## Li3AgZn2Ge2O8 (P-4)
derived from HSE06, and from the study of doping limits (r2SCAN, against HSE06's band edges) results
doping-limit window width: 0.59 eV

## PtZn<sub>2</sub>O<sub>4</sub> (Imma, No. 74)
derived from HSE06, and from the study of doping limits (r2SCAN, against HSE06's band edges) results
doping-limit window width: 1.27 eV

## CdLi<sub>3</sub>NaGe<sub>2</sub>TeSe<sub>6</sub> (Cc, No. 9)
derived from HSE06, and from the study of doping limits (r2SCAN+rVV10, against HSE06's band edges) results
doping-limit window width: 0.46 eV

## AlCuGe<sub>2</sub>N<sub>4</sub> (Pc, No. 7)
derived from HSE06, and from the study of doping limits (r2SCAN, against HSE06's band edges) results
doping-limit window width: 0.87 eV